First-principles data

According to PBEsol+DMFT, MnCoGe [P63/mmc] (-0.75% uniaxial strain along [11-20]) has a maximum dynamically screened moment of a d shell in the paramagnetic state of 2.730 μB and a max. d-shell μ_inst of 3.080 μB.
According to PBEsol+DMFT, CuLaO3 [#167] (biaxial ε∥ = -1%, (0001) plane) has a maximum dynamically screened moment of a d shell in the paramagnetic state of 0.105 μB, a max. d-shell μ_inst of 0.942 μB and a mass enhancement m*/m of 1.315.
At the PBEsol+DMFT level, Mn4TiTaB2 [#38] (uniaxially strained by +0.8% along [100]) shows a maximum dynamically screened moment of a d shell in the paramagnetic state of 0.421 μB, a max. d-shell μ_inst of 1.965 μB and a mass enhancement m*/m of 1.448.
At the PBEsol+DMFT level, Pd3Ir2Co [#155] shows a maximum dynamically screened moment of a d shell in the paramagnetic state of 1.228 μB, a max. d-shell μ_inst of 1.760 μB and a mass enhancement m*/m of 1.885.